Compound; System; Functional; Remark; ⁷¹Ga quadrupole coupling constant (C_Q) [MHz]
amorphous InGaZnO4; "Ga atom (bonded to 4 O; 2.98 Å from the defect) at an O vacancy (charge +2; the missing O was bonded to 3 In and 1 Zn; nearest metals In at 2.1 Å, Zn at 2.2 Å, In at 2.4 Å, In at 2.9 Å and Ga at 3.0 Å)"; HSE06 on r2SCAN geometries; "such values missed their lab check; a learned potential made the glass"; -15.1